DFT results

r2SCAN+rVV10 gives hexagonal LaBr3 (P63/m) a static dielectric constant of 9.

r2SCAN gives GaBr2O4(ClO2) (P21) a static dielectric constant of 6.

r2SCAN predicts that vanadium(V) oxide (V2O5) (Imm2, no. 44) has a static dielectric constant of 33. In experiments on V2O5 (Pmmn), the static permittivity is 14.

r2SCAN+rVV10 gives ZnBe2Cl6 (Ccce, no. 68) a static dielectric constant of 5.

r2SCAN+rVV10 predicts that YTeI (Pmmn, no. 59) has a static dielectric constant of 12.

r2SCAN+rVV10 predicts that La2Te2S (Cmc21, no. 36) has a static dielectric constant of 16.

r2SCAN+rVV10 gives thorium diselenide (ThSe2) (Pnma, no. 62) a static dielectric constant of 27.

r2SCAN predicts that NaLiO2 (P63/mmc, no. 194) has a static dielectric constant of 6.

r2SCAN gives Li3Y2Co9O18 (C2/m) a static dielectric constant of 12.

r2SCAN+rVV10 predicts that Li2BeF4 (Pnma) has a static dielectric constant of 3.

r2SCAN predicts that cesium lanthanum sulfate (CsLa(SO4)2) (P21/c, no. 14) has a static dielectric constant of 8.

r2SCAN+rVV10 predicts that ZrSnF6 (P2/c, no. 13) has a static dielectric constant of 17.

PBEsol gives Na2NbVO6 (R3, no. 146) a static dielectric constant of 18.

r2SCAN predicts that double perovskite Ba2ZnMoO6 has a static dielectric constant of 39.

r2SCAN gives Ba2OBr2 (Ibam, no. 72) a static dielectric constant of 9.

r2SCAN+rVV10 gives Sb2TeS2 (P21/c) a static dielectric constant of 20.